Computed values

We ran PBEsol on r²SCAN geometries on aluminum in place of an tantalum atom in amorphous Ta4N (site-averaged) (remark: not checked against measurements; a learned potential made the glass; sites were chosen for an easy hop of the host's atom) and found that its energy barrier for hopping into an adjacent Ta vacancy is 0.38 eV.

When gaseous InClI2⁺ (doublet, cation of: chlorodiiodoindium) is calculated with ωB97X-D3(BJ), the In–Cl interatomic distance is 2.229 angstrom, the central atom–ligand distance d(In–I) is 2.636 angstrom, the smallest Cl–In–I bond angle is 141 °, the largest ∠Cl–In–I is 142 ° and the angle I-In-I is 77 °.

When a Ga antisite on the Zn site neighboring the O vacancy in monoclinic InGaZnO4 (indium gallium zinc oxide) [P2/m] (cation-ordered model, O sublattice site surrounded by 2 Ga + 2 Zn at 1.99 Å on average, spin moment 1 μB at charge +2 and 0 μB at charge +1, higher-energy local minimum at charge +2) is calculated with HSE06 (remark: one charge is never the lowest (negative U); the pair isn't bound at some charges; such barriers missed their lab check, and real ones can be far lower), the electron capture barrier from Marcus theory (initial charge state +2) is 0.01 eV, the classical hole trapping barrier from configuration-coordinate potential energy curves, defect charge +1 before capture is 0.03 eV and the non-radiative hole-capture barrier by Marcus theory, starting from charge state +1 is 0.04 eV.

We ran PBEsol ΔSCF on r²SCAN+rVV10 geometries on an O atom (bonded to Mo, and to 2 Ru of the surface) of intact adsorbed MoO2Cl2 on Ru(0001) surface with a 1/4 ML p(2×2) oxygen adlayer in hcp hollow sites (surface concentration Γ = 0.99 nm⁻²) (remark: its lab check passed, but had no case like this; at best metastable, as a reacted form is lower) and found that its binding energy of the O 1s photoemission line (zero at the Fermi level, calibrated using one measured line) is 530.13 eV.

When an In atom (bonded to 6 O at 2.08 to 2.30 Å) in amorphous oxide with a metal composition of In:Ga:Zn = 3:1:1 (no defects, quench #3) is calculated with LAK on r²SCAN geometries (remark: such values missed their lab check, which had only other elements; a learned potential made the glass), the ¹¹⁵In quadrupole coupling C_Q (eQV_zz/h) is -187 MHz.

When the gas-phase protolysis AlF3 + HI → AlF2I + HF is calculated with r²SCAN-D4//ωB97X-D3(BJ) (remark: the same calculation in ωB97M-V missed its lab check on activation energies; the saddle lies below the separated products), the enthalpy of activation at 298 K (singlet pathway, from separated reactants) is -24.3 kJ mol⁻¹.

When gaseous AlCl(NHtBu)⁻ (singlet, anion of: (tert-butylamido)chloroaluminium) is calculated with ωB97X-D3(BJ), the Al–Cl interatomic distance is 2.321 angstrom, the Al–N interatomic distance is 1.853 angstrom and the angle Cl-Al-N is 93 °.

We ran r²SCAN on an H atom (neighbours Zn at 1.71 Å (which has 3 O), Zn at 1.72 Å (3 O); nearest O at 2.60 and 2.62 Å) at an O vacancy holding one H (charge 0; as H on metal; the missing O was bonded to 1 Ga and 3 Zn; nearest metals Ga at 1.7 Å, Zn at 2.0 Å, Zn at 2.0 Å, Zn at 2.2 Å and Zn at 3.1 Å) in a-GaZnO (Ga:Zn = 1:5) (remark: not checked against measurements; a learned potential made the glass; this form is never the stable one in HSE06) and found that its A_iso(¹H) is 87.5 MHz, its smallest-magnitude eigenvalue of the ¹H hyperfine matrix is 84.2 MHz, its intermediate-magnitude principal value of the ¹H hyperfine tensor is 84.4 MHz and its largest-magnitude eigenvalue of the ¹H hyperfine matrix is 93.7 MHz.